Compound & Symmetry & System & Method & Total energy per atom referenced to zero strain [meV/atom] & Uniaxial stress (tension positive) [GPa] \\
\hline
ordered KLiSe0.5Te0.5 & P4mm & ε_[110] = -1.2%, uniaxial & r2SCAN+D3(BJ) & 0.553 & -0.568 \\